DFT results

* H-covered Si(100)-(2×1) at 1 ML (one H per dimer atom), reaction Si-H* + Hf(NEtMe)4 → Si-Hf(NEtMe)3* + HNEtMe (ligand exchange on a hydrogen-ended surface), 1.18 nm² cell: r²SCAN+rVV10 (remark: crowded by its periodic images) ΔZPE‡ (transition state minus adsorbed state) -0.03 eV, ZPE contribution to the saddle-point energy relative to the separated reactants -0.03 eV
* cluster of 6 Ta atoms on Cu(111), lowest form found, unreacted with the surface: DFT-PBEsol (remark: the same calculation in r2SCAN+rVV10 missed its lab check; a larger cell may hold a lower, longer shape; rests on an intact structure that is metastable against reacting with the surface) energy cost of dividing into two surface-bound clusters with 3 and 3 atoms 3.17 eV
* the (11-27) twin boundary in WC-type TaN: DFT (r2SCAN) (remark: not checked against measurements) work of decohesion to relaxed, pristine free surfaces 4.98 J m-2, ideal brittle fracture energy of the perfect lattice on the GB planes 7.80 J m-2
* As-doped Si3Ge (P-4m2, 2.08% of Ge sites substituted, 2.5×10²⁰ cm⁻³), ordered alloy, periodic array of neutral dopants, at the undoped r2SCAN lattice, no spin-orbit coupling: TASK on r²SCAN geometries (remark: not checked against measurements) doped-to-undoped band velocity ratio at the Fermi surface, corrected for supercell band folding 1, Bloch spectral weight of the unfolded band at the Fermi level E_F 93 %, As-projected weight of the band at E_F 3.3 %, contribution of the replaced host atom to the band at the Fermi surface before doping 0.9 %